{"formula": "Ca2ZnAsP", "sg": "Cmc21", "case": "neutral Zn vacancy, Zn-rich", "xc": "DFT-r2SCAN", "energy of formation [eV]": 2.16}
{"formula": "tetragonal scheelite bismuth vanadium tetraoxide", "sg": "I41/a, No. 88", "case": "native O interstitial", "xc": "DFT-HSE06", "(+/2+) thermodynamic transition level above the valence band edge [eV]": 0.81, "(+/2+) thermodynamic transition level below the conduction band edge [eV]": 2.48, "(0/+) thermodynamic transition level above the valence band edge [eV]": 0.98, "donor ionization energy (0/+) [eV]": 2.31, "(2−/0) thermodynamic transition level above the valence band edge [eV]": 1.76, "(2−/0) thermodynamic transition level below the conduction band edge [eV]": 1.53}
{"formula": "yttrium aluminium monoclinic (Y4Al2O9)", "case": "Al vacancy, crystallographic site 4e at (0.09, 0.68, 0.38), synthesis conditions most favoring the defect", "xc": "r2SCAN with HSE06 band edges", "defect formation energy of the +3 charge state for EF at the valence band edge [eV]": 0.96, "defect formation energy of the +2 charge state for EF at the valence band edge [eV]": 1.53, "defect formation energy of the +1 charge state for EF at the valence band edge [eV]": 2.84, "defect formation energy of the 0 charge state for EF at the valence band edge [eV]": 4.55, "defect formation energy of the -1 charge state for EF at the valence band edge [eV]": 6.80, "defect formation energy of the -2 charge state for EF at the valence band edge [eV]": 9.31}
{"formula": "Hf3TiO8", "sg": "P-1", "case": "N on O's site, site 2i at 0.04 0.03 0.62, in the growth that favours it most", "xc": "r2SCAN with HSE06 band edges", "remark": "further charges may be stable", "formation energy with the Fermi level at midgap [eV]": 1.87}
{"formula": "RbSm(CO3)2", "sg": "C2/c", "case": "(11-1) surface, ending in SmCO3 over O, from the bulk band edges", "xc": "DFT-HSE06", "remark": "4f levels left out", "conduction band minimum below the vacuum level [eV]": 0.79}
{"formula": "cubic boron monoarsenide", "case": "H–H defect pair (H(i)–H(i))", "xc": "DFT-HSE06", "remark": "shallow levels aren't counted", "sole stable charge state q [e]": 0}
{"formula": "(001)-oriented Ga3IrRh2 surface", "sg": "P4/mmm, No. 123", "case": "top layer a half layer of Ga, then Rh, Ga and Ir", "xc": "DFT-r2SCAN", "E_surf [J/m^2]": 1.51}
{"formula": "CaMgSe2", "sg": "R-3m, No. 166", "case": "F substitutional on Se", "xc": "r2SCAN with HSE06 band edges", "number of unpaired electrons in the +1 charge state": 0.00, "number of unpaired electrons in the 0 charge state": 1, "number of unpaired electrons in the -1 charge state": 0.00}
{"formula": "Ag2CdSnSeS3", "sg": "Cm", "case": "Al on Sn's site", "xc": "r2SCAN+rVV10 with HSE06 band edges", "acceptor ionization energy (−/0) [eV]": 0.06, "(−/0) thermodynamic transition level below the conduction band edge [eV]": 1.06}
{"formula": "(100)-oriented PbTe2 surface", "sg": "Pa-3, No. 205", "case": "top layer Te, then Pb", "xc": "r2SCAN+rVV10", "change in distance of the outermost Te atoms from the slab midplane on relaxation [angstrom]": -0.13}
{"formula": "N3Sr2Ta", "sg": "Cmc21, No. 36", "case": "Li substitutional on Sr", "xc": "r2SCAN with HSE06 band edges", "remark": "further charges may be stable", "number of unpaired electrons in the 0 charge state": 1, "number of unpaired electrons in the -1 charge state": 0.00}
{"formula": "(101)-oriented CoIn2Sc3 surface", "sg": "P4/mmm, No. 123", "case": "top layer Sc, then In", "xc": "DFT-r2SCAN", "E_surf [J/m^2]": 1.54}
{"formula": "MgSe3Zn2", "sg": "Cc, No. 9", "case": "Se-on-Zn antisite, 4a site at (0.0, 0.42, 0.0)", "xc": "r2SCAN with HSE06 band edges", "(+/2+) thermodynamic transition level above the valence band edge [eV]": 0.32, "(+/2+) thermodynamic transition level below the conduction band edge [eV]": 2.46, "(0/+) thermodynamic transition level above the valence band edge [eV]": 0.70, "donor ionization energy (0/+) [eV]": 2.08, "acceptor ionization energy (−/0) [eV]": 1.89, "(−/0) thermodynamic transition level below the conduction band edge [eV]": 0.89}
{"formula": "BN1−xPx (x = 0.125)", "sg": "P63/mmc, No. 194", "case": "randomly mixed alloy", "xc": "r2SCAN+rVV10", "remark": "The cell didn't keep the structure that is given, since its atoms moved up to 1.7 Å from their sites, so its values are those of a distorted form", "average B–N bond length [angstrom]": 1.45, "average B–P bond length [angstrom]": 1.88}
{"formula": "(010)-oriented AuBaGdSe3 surface", "sg": "Cmcm, No. 63", "case": "top layer a half layer of Ba, then 2 Se, from the bulk band edges", "xc": "r2SCAN+rVV10", "conduction band minimum below the vacuum level [eV]": 1.12}
{"formula": "BaGa2Ge2O8", "sg": "P21/c, No. 14", "case": "K substitutional on Ba, growth conditions giving the lowest defect formation energy", "xc": "r2SCAN with HSE06 band edges", "remark": "further charges may be stable", "formation energy with the Fermi level at midgap [eV]": 0.94}